Simulation summary

* Ba2Sb3 (10-1) [P2_1/c, #14], Sb termination above 4 Sb: r²SCAN+rVV10 Sb surface-atom displacement along the outward normal, referenced to the slab center -0.46 Å
* topaz (Al2SiO4F2), (010) surface, F termination above AlO: r2SCAN meta-GGA F surface-atom displacement along the outward normal, referenced to the slab center 0.95 Å
* NaSr2OsO6 (010) [P2_1/c, #14], O termination above O: r2SCAN meta-GGA O surface-atom displacement along the outward normal, referenced to the slab center -0.32 Å
* NiSn(SO4)2 [C2/m], (100) surface, ending in half a plane of O over O: r²SCAN+U O surface-atom displacement along the outward normal, referenced to the slab center 0.05 Å
* GdPS (101) [Pnma, #62], Gd termination above Gd and S: r2SCAN meta-GGA Gd surface-atom displacement along the outward normal, referenced to the slab center -0.33 Å
* VF5 (100) [Pnma, #62], 2 F (out of VF2) termination above a half-occupied layer of F, a half-occupied layer of F, V, V (out of VF2), F, 3 F, 3 F, F, VF2, V and 4 F: r²SCAN+rVV10 F surface-atom displacement along the outward normal, referenced to the slab center -0.10 Å
* Na2Ni(SeO4)2·2H2O (01-2) [P-1, #2], H termination above H, 2 O and Na: r²SCAN+U H surface-atom displacement along the outward normal, referenced to the slab center -0.19 Å
* Fe3Co4Si (101) [I4/mmm, #139], a half-occupied layer of Si termination above Co: r2SCAN meta-GGA Si surface-atom displacement along the outward normal, referenced to the slab center -0.23 Å
* Ag2HgGeTe2Se2 (100) [C2, #5], Ag termination above Te: r²SCAN+rVV10 Ag surface-atom displacement along the outward normal, referenced to the slab center -1.18 Å
* Ti6CO3N2 [C2/m], (100) surface, ending in Ti over TiON: r2SCAN meta-GGA Ti surface-atom displacement along the outward normal, referenced to the slab center -0.22 Å
* Ta2Se (001) [P4/nmm, #129], Se termination above Ta: r²SCAN+rVV10 Se surface-atom displacement along the outward normal, referenced to the slab center 0.03 Å
* BaPd2S4 [P21/m], (010) surface, ending in half a plane of PdS2 over BaPdS2: r2SCAN meta-GGA Pd surface-atom displacement along the outward normal, referenced to the slab center -0.35 Å